DFT results

Task: estimate the DFT (r2SCAN) result for rhombohedral ordered Mg0.5Cd0.5Te2 [#148] (temperature: 900, doping: 19).
Answer: complexity factor at 900 K under 10¹⁹ cm⁻³ electron doping 0.8, n-type PF_best/PF_worst at 900 K and the optimal doping for the best axis 1.0, complexity factor at 900 K under 10¹⁹ cm⁻³ hole doping 3.2 and p-type PF_best/PF_worst at 900 K and the optimal doping for the best axis 1.0